Calculated properties

## gaseous SiCl3(hmds), name: (bis(trimethylsilyl)amino)trichlorosilane
binary-encounter-Bethe (BEB) theory on G0W0 levels//ωB97X-D3(BJ) results
remark: not checked against measurements
total electron-impact ionization cross section at 10 eV: 0.0309 Å²
total electron-impact ionization cross section at 12 eV: 0.736 Å²
total electron-impact ionization cross section at 15 eV: 4.96 Å²
total electron-impact ionization cross section at 20 eV: 14.9 Å²
total electron-impact ionization cross section at 30 eV: 28.5 Å²
total electron-impact ionization cross section at 50 eV: 38.9 Å²

## short-circuited TiN(111)/Pca2_1-Hf₀.₅Zr₀.₅O₂(001)/TiN(111) heterostructure with each electrode terminated by its Ti plane, 8 cation planes thick, ordered alloy, rock-salt TiN strained to fit the film, single domain, polarization counted from cubic fluorite, with Sn in place of all the outermost cations at its top interface
PBEsol on r²SCAN+rVV10 geometries results
remark: not checked against measurements; an interface reacted
difference between the polarities in the two interfaces' mean electron barrier (polarized up minus down): -0.21 eV
energy difference between the polarities (polarized up minus down): -1.02 J/m²

## amorphous In-Ga-Zn-O (In:Ga:Zn = 1:4:1), O atom (neighbours Ga at 1.83 Å (which has 5 O), Zn at 1.83 Å (4 O), Ga at 1.92 Å (3 O); 2.42 Å from the defect) at an O vacancy holding one H (charge -1; as H on metal; the missing O was bonded to 2 Ga and 1 Zn; nearest metals Ga at 1.5 Å, Ga at 1.5 Å, Zn at 2.1 Å, Zn at 3.5 Å and Zn at 3.6 Å)
HSE06 ΔSCF on r²SCAN geometries results
remark: not checked against measurements; a learned potential made the glass; metals trap two of the electrons, and in HSE06 such forms are almost never as stable as charge +1; without the cell's charged background, about 0.2 eV higher per unit of positive charge
core-level O 1s binding-energy shift (relative to its element's mean in the defect-free film): -0.56 eV

## clean Ru(0001) surface, band of the umbrella of CH3 bonded to Al (one mode per cell) at the reacting site after the step AlMe3 → AlMe2* + Me*, simulation cell of 1.0 nm²
rev-vdW-DF2 results
remark: such values missed their lab check in r2SCAN+rVV10; the product may have lower forms
harmonic wavenumber: 1167 cm-1

## zinc oxide, Feᵢ, defect conc. 1E20/cm3, q = +2, 4 unpaired e⁻, directional avg., excl. free-carrier scattering
HSE06 (partly with r²SCAN force constants) + T-matrix and Boltzmann transport results
remark: the same calculation in r2SCAN missed its lab check on dopants that give free carriers; the defect's scattering is probably a little low; leaves out scattering by the defect's spin or reorientation
reduction of the lattice thermal conductivity at 300 K: 47 %
added thermal resistivity at 300 K: 17 m K/kW

## gas-phase reaction Hf(N(CH3)2)3Cp + cyclo[NHSiH2NHSiH2] → Hf(NHSiH2NHSiH2(cyclo[CHCHCHCHCH]))(N(CH3)2)3, second reactant: a molecular model of a silazane ring of two Si; surface modeled: silicon nitride
transition-state theory with Eckart tunneling on PW6B95-D3(BJ)//ωB97X-D3(BJ) results
remark: not checked against measurements; another of the model's groups binds in the highest saddle, which may lie too low; a structure keeps a stray imaginary mode; part of the path wasn't followed, so the barrier may be higher
log10 of the rate constant in cm³ molecule⁻¹ s⁻¹ (100 °C, high-pressure limit): -24.8
log10 of the rate constant in cm³ molecule⁻¹ s⁻¹ (200 °C, high-pressure limit): -23.1
log10 of the rate constant in cm³ molecule⁻¹ s⁻¹ (300 °C, high-pressure limit): -21.9
log10 of the rate constant in cm³ molecule⁻¹ s⁻¹ (400 °C, high-pressure limit): -21.1

## short-circuited IrO₂(100)/Pca2_1-Hf₀.₅Zr₀.₅O₂(001)/IrO₂(100) heterostructure with each electrode terminated by its O plane, 8 cation planes thick, ordered alloy, rutile IrO2 strained to fit the film, abrupt single-domain model, polarization counted from cubic fluorite, with 1/2 O added and 1/2 H added for each outermost cation at its top interface, polarized away from the top interface, at the interface that the polarization points toward
r²SCAN+rVV10 results
remark: not checked against measurements; the film reconstructed here
areal density of contacts from the film's Zr to the electrode's O: 6.3 per nm²
shortest length of contacts from the film's Zr to the electrode's O: 2.06 Å
mean length of contacts from the film's Zr to the electrode's O: 2.26 Å
areal density of contacts from the film's Hf to the electrode's Ir: 6.3 per nm²
shortest length of contacts from the film's Hf to the electrode's Ir: 2.69 Å
mean length of contacts from the film's Hf to the electrode's Ir: 3.24 Å

## an NbOI2-type monolayer of NbOFCl (Cl and F on alternate bridges, with the metals paired across Cl), relaxed from a polar start
r2SCAN results
remark: the same calculation in r2SCAN+rVV10 missed its lab check; another form is lower than the polar one
polar displacement of the metals along the metal-oxygen chain axis: 0.118 Å

## non-crystalline Ga-Zn oxide of metal composition Ga:Zn = 5:1, O atom (bonded to 2 Ga; to 2 Ga and 1 Zn without the defect; 1.61 Å from the defect) at interstitial H (charge -1; as a hydroxyl; nearest metals Ga at 2.3 Å, Ga at 2.4 Å, Ga at 2.6 Å, Zn at 2.7 Å and Ga at 3.1 Å)
r2SCAN results
remark: such values missed their lab check; a learned potential made the glass; metals trap two of the electrons
quadrupole coupling C_Q of ¹⁷O: -5.77 MHz
field-gradient asymmetry η: 0.82

## reconstructed bare monoclinic HfO₂(001) with O then replaced by 2 Cl at 2.8 per nm², recoil ejection of Cl from the surface, outward normal impulse on the chlorine atom, bound to the surface via 3 hafnium neighbors and recessed 2.26 Å from the highest atom, 1.06 nm² simulation cell at 0 K
r²SCAN molecular dynamics results
remark: not checked against measurements
outward kinetic energy left to the Cl once it has escaped (estimated after a recoil of 7.568 eV): 0.34 eV
outward kinetic energy left to the Cl once it has escaped (estimated after a recoil of 8.378 eV): 1.30 eV

## wurtzite AlN (space group P63mc), B on Al's site next to Mg on Al's site, charge 0, spin 1/2, about Cs symmetry, nucleus: Mg with 4 N at 2.02 to 2.12 Å, part of the defect, 3.08 Å from the atom with the most spin
DD-PBE0 on HSE06 geometries results
remark: the isotropic part lacks core polarization
isotropic ²⁵Mg hyperfine coupling a: -0.01 MHz
axial ²⁵Mg hyperfine coupling b (A∥ = a + 2b): -0.11 MHz

## PbF₂ (bulk) (space group Fm-3m), etch reaction PbF2(s) + HNMe2(g) → PbF(NMe2)(g) + HF(g)
RPBE//r²SCAN+rVV10 results
remark: only r2SCAN+rVV10 has a lab check's verdict
overall reaction energy per atom removed: 2.21 eV

## non-crystalline In-Zn oxide of metal composition In:Zn = 5:1, O atom (bonded to 4 In; 3.76 Å from the defect) at an O vacancy (charge +2; the missing O was bonded to 1 In and 2 Zn; nearest metals Zn at 2.0 Å, Zn at 2.1 Å, In at 2.3 Å, Zn at 3.2 Å and In at 3.6 Å)
r2SCAN results
remark: not checked against measurements; a learned potential made the glass; without the cell's charged background, about 0.2 eV higher per unit of positive charge; with the core hole its sign may differ
initial-state O 1s binding-energy shift (relative to its element's mean in the defect-free film): 0.58 eV
initial-state O 1s binding-energy shift (relative to the same atom without the defect): 0.03 eV

## interstitial N inside the layer in free-standing monolayer 2H-MoS2
HSE06 results
remark: the same atoms are lower as another defect; a charge is only barely stable; such values missed their lab check
transition level above valence band (+1/0): 0.15 eV
transition level below conduction band (+1/0): 2.07 eV
transition level relative to the vacuum level (+1/0): -6.23 eV

## gaseous Ni(CH3N(CH3)NH)Cl
ωB97M-V//ωB97X-D3(BJ) results
remark: a ground state's spin is unsure
ground-state spin multiplicity: 3

## antipolar orthorhombic (Pbca) ZrO2, clamped to the polar phase's (011) plane at -1% biaxial strain, in its own lowest orientation
HSE06 on r²SCAN+rVV10 geometries results
remark: not checked against measurements
energy relative to the polar Pca21 film: -10.8 meV per formula unit